{"formula": "calcium borohydride borate", "sg": "Cmc21, no. 36", "case": "conduction electrons", "xc": "HSE06 + SOC", "Seebeck coefficient at 300 K (doping 1e+21 per cm³) [μV/K]": -30}
{"formula": "Sb2S3", "sg": "R-3m", "xc": "HSE06 + SOC", "undoped conductivity over relaxation time (300 K) [×10¹⁸ per Ω m s]": 1.7e-06}
{"formula": "Cs2MgPuBr6", "sg": "Fm-3m, no. 225", "xc": "r2SCAN+rVV10 shifted to the HSE06 gap", "direct absorption at 589 nm [per μm]": 5.0, "efficiency of an ideal solar cell 0.5 μm thick by direct absorption [%]": 28.6}
{"formula": "AgCuNiF6", "sg": "P-31c, no. 163", "case": "T = 300 K", "xc": "r2SCAN+U", "median free path (heat carriers) [nm]": 9.2, "median speed (heat carriers) [km/s]": 1.8, "median lifetime (heat carriers) [ps]": 4.8}
{"formula": "Fe2IrSi", "sg": "P4mm", "case": "193Ir Mössbauer spectrum", "xc": "r2SCAN meta-GGA", "quadrupole splitting (Ir) [mm/s]": -1.20, "field gradient Vzz (Ir) [×10²¹ V/m²]": -7.79, "field gradient's asymmetry (Ir)": 0.00}
{"formula": "La2YPd4Ge3", "sg": "P-4m2, no. 115", "xc": "r2SCAN meta-GGA", "elastic constant (C44) [GPa]": 12.3}
{"formula": "Bi3InSn2Se8", "sg": "C2/m, no. 12", "case": "conduction electrons", "xc": "r2SCAN + SOC", "remark": "The undoped crystal's own electrons and holes change the coefficient by 10 μV/K or more up to 10¹⁹ per cm³ at 300 K, up to 10¹⁹ at 600 K and up to 10²⁰ at 900 K, and the second set's often at heavier doping and lower temperature too. Those values hang on the gap, and on giving electrons and holes the same relaxation time. r2SCAN usually makes a gap too narrow. HSE06 gives these bands a gap of 0.08 eV", "Seebeck coefficient at 600 K (doping 1e+18 per cm³) [μV/K]": -57}
{"formula": "MgBe2Te3", "sg": "Cc, no. 9", "case": "Be interstitial (Be_i)", "xc": "r2SCAN+rVV10 with HSE06 band edges", "transition level above valence band (-1/-2) [eV]": 2.42, "transition level below conduction band (-1/-2) [eV]": 0.33}